First-principles data

| crystal | space group | method | remark | result |
|---|---|---|---|---|
| Sr₂MgAl | P4/mmm | DFT (r2SCAN) | - | density of states at the Fermi energy 0.70 per eV per atom |
| PuBrF | P4/nmm | DFT (r2SCAN) | - | d_NN(Pu–F) 2.56 angstrom; d_NN(Pu–Br) 3.15 angstrom |
| SrRhBi2 | P4/nmm | r2SCAN+rVV10 | - | ⟨q_Bader⟩(Sr) 1.37 e; ⟨q_Bader⟩(Rh) -0.63 e; ⟨q_Bader⟩(Bi) -0.37 e |
| CaBeAsH | R3̄m | hybrid DFT (HSE06) | - | theoretical band gap 1.41 eV |
| Ca4Au3In | Pmmm | DFT (r2SCAN) | - | plasma frequency ω_p 4.78 eV; Fermi velocity v_F (rms) 6.91 ×10⁵ m/s; bulk resistivity × electron mean free path 16.8 ×10⁻¹⁶ Ω m²; minimum plasma energy ħω_p 4.24 eV; ω_p,max 5.47 eV; product of resistivity and electron mean free path along the most favourable axis 12.2 ×10⁻¹⁶ Ω m² |
| BiCu₂O₂(PO₄) | Pnma | r2SCAN+U | - | Curie–Weiss θ -88 K |
| Y₇PdS₅ | Cmcm | DFT (r2SCAN) | - | cell volume per atom 22.6 A^3/atom |
| CaC2-type LuC₂ | I4/mmm | DFT (r2SCAN) | metallic, and in good metals electrons carry most of the heat | electronic contribution to the thermal conductivity at 300 K (Wiedemann–Franz law) 53 W m⁻¹ K⁻¹; ratio of bulk to shear moduli (K/G) 2.57; longitudinal elastic wave velocity (v_l) 4.81 km/s; transverse speed of sound 2.44 km/s; average elastic wave velocity v_m 2.73 km/s; Debye temperature (Θ_D) 349 K; κ_L,min 0.99 W m⁻¹ K⁻¹ |